| compound | space group | case | theory | remark | result |
|---|---|---|---|---|---|
| α-mercury sulfide | - | at 2 GPa | PBEsol+D3(BJ) | - | hole effective mass m$_h$* harmonically averaged over directions 1.052 mₑ |
| BaIn$_2$O$_4$ | P2$_1$/m | -0.8% (100) biaxial strain | r²SCAN | - | hole effective mass m$_h$* harmonically averaged over directions 1.379 mₑ; strain energy per atom 1.552 meV/atom; direction-averaged in-plane stress σ$_{ip}$ (positive for tension) -1.706 GPa |
| GeSSe | Ima2 | at the lattice parameters of SiSSe | r²SCAN+rVV10 | - | hole effective mass m$_h$* harmonically averaged over directions 1.790 mₑ |
| C$_{20}$Br$_{14}$N$_4$ | P$\bar{1}$ | at 3 GPa | rVV10 | doubtful | hole effective mass m$_h$* harmonically averaged over directions 1.803 mₑ |
| C$_4$H$_6$N$_4$O$_3$S$_2$ | P$\bar{1}$ | at 2 GPa | r²SCAN+D3(BJ) | doubtful | hole effective mass m$_h$* harmonically averaged over directions 4.909 mₑ |
| Mg$_3$Y$_2$LuN$_3$O$_3$ | C2/m | - | PBEsol | doubtful | hole effective mass m$_h$* harmonically averaged over directions 0.284 mₑ |
| Al4B3P3As4 | R3m | +0.75% uniaxial strain along [0001] | SCAN | - | hole effective mass m$_h$* harmonically averaged over directions 0.297 mₑ |
| CdZn$_5$S$_6$ | R3 | +4.5% axial strain in the [11$\bar{2}$0] direction | PBEsol | - | hole effective mass m$_h$* harmonically averaged over directions 0.414 mₑ; strain energy per atom 10.31 meV/atom; uniaxial stress (tension positive) 3.817 GPa |